RbLi3S2 (C2/m) | DFT-r2SCAN | Li-site bond distance averaged over the first neighbor shell 2.657 Å